Computed values

Ca3Au2Pb3 (space group P-62m) by r²SCAN -> density of states at the Fermi level with spin-orbit coupling 0.43 per eV per atom
Ni<sub>2</sub>IrPd (space group R-3m) by r²SCAN -> spectral position of the reflectivity minimum 460 nm, reflectance at the dip 64 %